Simulation summary

When hcp Cu (space group P63/mmc) (+1% uniaxial strain along [11-20]) is calculated with EAM (force field), the minimum optical phonon frequency ω_min at the Γ point (imaginary modes negative) is 105.0 cm⁻¹.

We ran MACE-MPA-0 (machine-learned potential) on ZrSiC2 (space group P3m1) and found that its minimum optical phonon frequency ω_min at the Γ point (imaginary modes negative) is -63.52 cm⁻¹.

When hexagonal boron nitride (uniaxial ε_[11-20] = +1.6%, ε_⊥ = 0) is calculated with GFN1-xTB (tight binding), the minimum optical phonon frequency ω_min at the Γ point (imaginary modes negative) is 18.53 cm⁻¹.

When BaVSb2 (space group I4/mmm) is calculated with PET-OMat-S (machine-learned potential), the minimum optical phonon frequency ω_min at the Γ point (imaginary modes negative) is -43.82 cm⁻¹.

When In3SbP2 (space group I-4m2) is calculated with r²SCAN, the minimum optical phonon frequency ω_min at the Γ point (imaginary modes negative) is 45.58 cm⁻¹.

When MgSn3Zn2O6 (space group Pm) is calculated with MACE-MPA-0+D3(BJ) (machine-learned potential), the minimum optical phonon frequency ω_min at the Γ point (imaginary modes negative) is 54.17 cm⁻¹.

We ran PBEsol+U on LiCrAsBr (space group P3m1) and found that its minimum optical phonon frequency ω_min at the Γ point (imaginary modes negative) is 89.54 cm⁻¹.

When Mg2ZnCu3 (space group R-3m) is calculated with SevenNet-0 (machine-learned potential), the minimum optical phonon frequency ω_min at the Γ point (imaginary modes negative) is 85.49 cm⁻¹.

We ran r²SCAN on MgZnO2 (space group P3m1) and found that its minimum optical phonon frequency ω_min at the Γ point (imaginary modes negative) is 134.7 cm⁻¹, its mean clamped-ion dielectric constant is 3.434 and its long-wavelength index of refraction (isotropic average) is 1.853.

When CaPbPt3O8 (space group R3m) is calculated with SevenNet-0 (machine-learned potential), the minimum optical phonon frequency ω_min at the Γ point (imaginary modes negative) is 75.03 cm⁻¹.

We ran r²SCAN+rVV10 on P-gold monobromide and found that its minimum optical phonon frequency ω_min at the Γ point (imaginary modes negative) is 21.68 cm⁻¹.

When SiSn (space group Pmma) ((001) plane strained biaxially by -1.5%) is calculated with GFN1-xTB (tight binding), the minimum optical phonon frequency ω_min at the Γ point (imaginary modes negative) is 10.76 cm⁻¹.

We ran r²SCAN on cadmium chromium sulfide thiospinel ((001) plane strained biaxially by +1%) and found that its minimum optical phonon frequency ω_min at the Γ point (imaginary modes negative) is 93.03 cm⁻¹.

When TiWCN (space group R3m) is calculated with PET-OMAD-S (machine-learned potential), the minimum optical phonon frequency ω_min at the Γ point (imaginary modes negative) is 193.9 cm⁻¹.

We ran PET-OMAD-S+D3(BJ) (machine-learned potential) on MgCd2ZnS4 (space group I-4) and found that its minimum optical phonon frequency ω_min at the Γ point (imaginary modes negative) is 58.85 cm⁻¹.

We ran GGA-PBEsol on NiAl7 (space group I4/mmm) ((001) plane strained biaxially by +1.2%) and found that its minimum optical phonon frequency ω_min at the Γ point (imaginary modes negative) is 68.59 cm⁻¹.

We ran r²SCAN on omega-tantalum metal and found that its minimum optical phonon frequency ω_min at the Γ point (imaginary modes negative) is -98.93 cm⁻¹.

We ran rev-vdW-DF2 on platinum ditelluride (PtTe2) (space group P-3m1) ((10-10) plane strained biaxially by -1%) and found that its minimum optical phonon frequency ω_min at the Γ point (imaginary modes negative) is 102.5 cm⁻¹.

We ran PET-OMat-S (machine-learned potential) on AlMoCo4 (space group F-43m) and found that its minimum optical phonon frequency ω_min at the Γ point (imaginary modes negative) is -92.04 cm⁻¹.

We ran GGA-PBE on Hg2SeTe (space group P-4m2) (cell parameters taken from Cd2SeTe) and found that its minimum optical phonon frequency ω_min at the Γ point (imaginary modes negative) is 12.47 cm⁻¹.

When Ti3Zn (space group Pmm2) is calculated with PET-OMat-S (machine-learned potential), the minimum optical phonon frequency ω_min at the Γ point (imaginary modes negative) is 76.01 cm⁻¹.

When KNbO3 (Amm2) is measured, the electronic permittivity is 4.69, the refractive index is 2.33 (at 633 nm) and the size of the birefringence is 0.1478 (single crystal). We ran r²SCAN on tetragonal perovskite potassium niobium oxide and found that its minimum optical phonon frequency ω_min at the Γ point (imaginary modes negative) is -122.9 cm⁻¹, its mean clamped-ion dielectric constant is 5.077, its long-wavelength index of refraction (isotropic average) is 2.253 and its birefringence Δn (n_e − n_o) is -0.220.

When Zn2CdHgTe4 (space group Cm) is calculated with PET-OMat-S (machine-learned potential), the minimum optical phonon frequency ω_min at the Γ point (imaginary modes negative) is 24.33 cm⁻¹.

We ran Stillinger-Weber (force field) on CdZnSeTe (space group Pmm2) ((001) plane strained biaxially by -2%) and found that its minimum optical phonon frequency ω_min at the Γ point (imaginary modes negative) is 97.15 cm⁻¹.

We ran PET-OMAD-S (machine-learned potential) on CaCuP (space group P63/mmc) (-3% uniaxial strain along [0001]) and found that its minimum optical phonon frequency ω_min at the Γ point (imaginary modes negative) is 107.3 cm⁻¹.

In experiments on MgH2 (P42/mnm), the refractive index is 1.95 (at 589 nm, middle principal value). When rutile-type magnesium hydride is calculated with GGA-PBE, the minimum optical phonon frequency ω_min at the Γ point (imaginary modes negative) is 183.9 cm⁻¹, the mean clamped-ion dielectric constant is 3.923, the long-wavelength index of refraction (isotropic average) is 1.981 and the birefringence Δn (n_e − n_o) is 0.010.

We ran rev-vdW-DF2 on PbCdSSe (space group R3m) and found that its minimum optical phonon frequency ω_min at the Γ point (imaginary modes negative) is 59.75 cm⁻¹.

We ran GGA-PBE on M'-yttrium tantalate (space group P2/c) ((001) plane strained biaxially by +0.8%) and found that its minimum optical phonon frequency ω_min at the Γ point (imaginary modes negative) is 103.1 cm⁻¹, its mean clamped-ion dielectric constant is 4.602 and its long-wavelength index of refraction (isotropic average) is 2.145.

When hexagonal close-packed aluminum ((0001) plane strained biaxially by -0.5%) is calculated with rVV10, the minimum optical phonon frequency ω_min at the Γ point (imaginary modes negative) is 136.9 cm⁻¹.

When In4AlP3Sb2 (space group Cm) is calculated with GGA-PBEsol, the minimum optical phonon frequency ω_min at the Γ point (imaginary modes negative) is 31.37 cm⁻¹.

In the lab, AlP (F-43m) shows an electronic permittivity of 7.54. We ran GGA-PBE on wurtzite aluminium phosphide (space group P6_3mc) and found that its minimum optical phonon frequency ω_min at the Γ point (imaginary modes negative) is 105.3 cm⁻¹ and its mean clamped-ion dielectric constant is 8.203.

We ran MACE-MPA-0+D3(BJ) (machine-learned potential) on Ca3SiSe (space group Imma) ((001) plane strained biaxially by -1%) and found that its minimum optical phonon frequency ω_min at the Γ point (imaginary modes negative) is -55.19 cm⁻¹.